DFT results

Σ9(221)[1-10] STGB in CsCl-type RuAl with Mn substituted for Ru, number of solute atoms per unit GB area = 3.75 nm⁻²; DFT-PBEsol; Mn solute magnetic moment 3.07 Bohr magnetons
Mn solute at the bcc Mo Σ7 (321)[-111] STGB, taking the place of molybdenum atoms, 1.08 solute atoms per square nanometre; DFT (LDA) (remark: the functionals differ on the solute's moment); Mn solute magnetic moment 0.00 Bohr magnetons